Computed values

| crystal | symmetry | case | method | shortest fluorine-nickel distance [angstrom] | F–vacancy distance (vacancy on the nearest ideal Si site) [angstrom] |
|---|---|---|---|---|---|
| Ni3Si | Pm-3m | F trapped at a vacancy of Si, F next to 12 Ni | r²SCAN | 2.51 | 0.00 |